Computed values

SnON (C2/m) by r²SCAN+rVV10 → in-plane electron effective mass 0.69 m0, electron effective mass m$_{n}$* (density of states) 2.2 m0, effective density of states in the conduction band at 300 K 7.9e+19 cm⁻³, gap to the next-higher conduction band 0.49 eV, hole effective mass m$_{h}$* 1.0 m0, in-plane hole mass 0.74 m0
cobalt scandium oxide Co$_{2}$Sc$_{2}$O$_{7}$ (I4$_{1}$/a) by r²SCAN+U → mean Co Bader volume 6.7 Å3, mean Sc Bader volume 8.3 Å3, mean O Bader volume 10.9 Å3
IrNiLa$_{2}$B$_{2}$N$_{2}$ (P$\bar{4}$m2) by DFT (r2SCAN) → computed band gap 0.00 eV
strontium lead chromium fluoride SrPb$_{2}$CrF$_{8}$ (P$\bar{1}$) by r²SCAN+U → magnetisation μ$_{0M}$ 0.24 T
TiZn$_{2}$ intermetallic (Fd$\bar{3}$m) by DFT (r2SCAN) → average partial charge on titanium by Bader partitioning 1.10 e, average partial charge on zinc by Bader partitioning -0.55 e
NbNi2TeSe2 (P21/m) by r²SCAN+rVV10 → total DOS at the Fermi energy calculated with SOC 0.38 per eV per atom
manganese platinum antimonide MnPt$_{12}$Sb$_{3}$ (P4/mmm) by DFT (r2SCAN) → mean atomic volume 16.3 Å3/atom
CuSn3As4 (Pmn21) by r²SCAN+rVV10 → V$_{zz}$ at the Cu nucleus -1.54 ×10²¹ V/m², Cu quadrupolar asymmetry parameter η$_{Q}$ 0.40, magnitude of C$_{Q}$(Cu) 8.22 MHz, highest pure quadrupole resonance frequency of copper 4.22 MHz